ordered ZnSe0.8Te0.2 (I-4m2, #119) (+2% biaxial strain in the (100) plane) was studied in Stillinger-Weber (force field), where its V/N equals 24.6 A^3/atom.

In2GeTe (I-42d) was studied in r2SCAN, where its V/N equals 32.7 A^3/atom.